First-principles data

Si-I, (Sb_Si + N_i) complex, ground-state configuration in each charge state | DFT-r2SCAN | min eig(Pij), elastic dipole tensor, q = +1, EF − E_VBM = 0 (positive for expansion): 0.7 eV | intermediate principal double-force moment of the defect (elastic dipole, positive = expansive), charge +1, Fermi level at the top of the valence band: 11.2 eV | largest elastic dipole eigenvalue at charge +1, Fermi energy at the valence-band maximum (positive if the lattice expands): 20.0 eV
hafnium-doped wurtzite Al0.75Sc0.25N (6.25% of the cation sites) with 2.08% compensating cation vacancies, biaxially strained (-1%) (0001) film, single Al32Sc12Hf3N48 SQS, coherent polarization reversal through the layered hexagonal phase | DFT-PBEsol (remark: not checked against measurements) | barrier height for polarization switching: 212.7 meV per formula unit | ΔE between final and initial polarization states, E_final − E_initial, with dopants kept on their original sites: 8.3 meV per formula unit | Psp (half the switching charge along c): 106.7 μC cm⁻²
anion-substituted t-phase ZrO2 (P42/nmc) with 1.56% N and 1.56% Cl on anion sites, relaxed lattice, Zr32O62NCl simulation cell | DFT-HSE06 (remark: not checked against measurements; the tetragonal cell is distorted, and is tetragonal only on average) | mean electronic dielectric constant: 4.74
monoclinic HfO2 [P21/c], Y on Hf's site next to interstitial H, net spin 0 μB at charge 0 and 1 μB at charge -1 | DFT-r2SCAN (remark: one charge is never the lowest (negative U); one charge would lose its carrier to a band; the host also self-traps holes; such values missed their lab check) | spectral width of the emission at T = 0 K (h⁺ capture, initial q = -1): 0.52 eV
α-AlF3(11-20), reaction Al* + 3 F* + C2H6(g) → Al vacancy + AlF2(C2H5)(g) + HF(g) at a top Al atom (originally bonded to 5 F), 1.39 nm² cell | ωB97M-V//r²SCAN+rVV10 (remark: r2SCAN+rVV10 missed its lab check on which materials etch) | ΔE_rxn per atom removed (overall reaction): 5.85 eV
ferroelectric Pca2_1 ZrO2(001) film sandwiched between Mo(110) electrodes under short-circuit conditions, 8 cation planes thick, bcc Mo strained to fit the film, abrupt single-domain model, polarization counted from cubic fluorite, with 1 O removed for each outermost cation at its top interface | PBEsol on r²SCAN+rVV10 geometries (remark: not checked against measurements; such voltages were far off in lab checks, mostly with the wrong sign) | built-in potential difference at zero D field (electron SBH, top minus bottom): -0.50 V
Hf(NH)I3(a) → HfNI3(a) + H(a) on HfN(100)-Hf/N | harmonic transition-state theory on r²SCAN+rVV10//rev-vdW-DF2 (remark: the same calculation in rev-vdW-DF2 missed its lab check on barriers) | lg(k_fwd/s⁻¹) at 200 °C: -5.0 | lg(k_fwd/s⁻¹) at 300 °C: -1.9 | lg(k_fwd/s⁻¹) at 400 °C: 0.3 | log10 of the reverse reaction rate per site in s⁻¹ at unit coverages and 300 °C: -1.5
S in place of one Si atom 5.1 Å below the Si-terminated C49-TiSi2(021) surface, axes a < c < b | rev-vdW-DF2 (remark: the real surface would probably be partly covered by its own adatoms) | height of the sulfur atom over the uppermost atoms of the pristine surface: -5.06 Å | shift of S from its lattice site: 0.03 Å | nearest S–Ti separation: 2.59 Å | nearest S–Si separation: 2.61 Å | S Bader charge: -1.04 e | maximum host-atom displacement Δr_max: 0.11 Å
rutile GeO2 [P42/mnm], Cd_Ge center, charge -1, spin 1/2, about D2h symmetry, nucleus: Ge with 6 O at 1.85 to 1.91 Å, 3.45 Å from the atom with the most spin, mean of 4 alike | DD-PBE0 on HSE06 geometries (remark: the isotropic part lacks core polarization) | isotropic ⁷³Ge hyperfine constant: 3.96 MHz | anisotropic ⁷³Ge hyperfine coupling constant b (A∥ = a + 2b): -0.14 MHz
amorphous gallium zinc oxide with an atomic Ga:Zn ratio of 1:5, O atom (bonded to 4 Zn; 2.55 Å from the defect) at an O vacancy with one H 2.6 Å away (charge -1; as H on metal; the missing O was bonded to 1 Ga and 2 Zn; the metals nearest to the vacant site are Zn at 1.4 Å, Zn at 1.5 Å, Zn at 1.8 Å, Ga at 2.5 Å and Zn at 2.9 Å) | LAK on r²SCAN geometries (remark: such values missed their lab check; a learned potential made the glass; it may ionize in a larger cell; metals trap two of the electrons, and in HSE06 such forms are almost never as stable as charge +1) | C_Q(¹⁷O): -2.39 MHz
gas-phase dissociative electron attachment e⁻ + BMe2(CH2tBu) → BMe2 + CH2tBu⁻ | CCSD(T)//ωB97X-D3(BJ) (remark: not checked against measurements) | 0 K thermochemical limit for the reaction: 4.10 eV
zinc-blende GaAs [F-43m], As on Ga's site next to Be on Ga's site, charge +1, Cs symmetry, local vibrational mode: the 2nd highest of 3 | DFT-r2SCAN | fraction of the mode's kinetic energy localized on the defect's Be atom: 0.93 | normalized kinetic energy distribution (KED) weight in the mode for a neighboring As atom 2.31 Å away from the defect's Be: 0.02 | angle between ⟨100⟩ and the displacement of the defect Be atom: 14 °